DFT results

Task: estimate the DFT (PBEsol) result for the band of the umbrella of CH3 bonded to O (one mode per cell) at the reacting site after the step O-HfCl3* + MeOH → O-HfCl2(OMe)* + HCl (earlier: HfCl4 binds at O-H and loses Cl as HCl) on OH-terminated α-cristobalite SiO2(101) with 4.9 single Si-OH groups per nm² (A_cell = 1.6 nm²) (remark: not checked against measurements; the product may have lower forms).
Answer: infrared band strength per cell for out-of-plane polarisation 0.9 km/mol